{"compound": "Al2CuSbSe2", "space_group": "Cmc21, orthorhombic", "method": "r²SCAN", "average volume per atom [Å³/atom]": 24.1}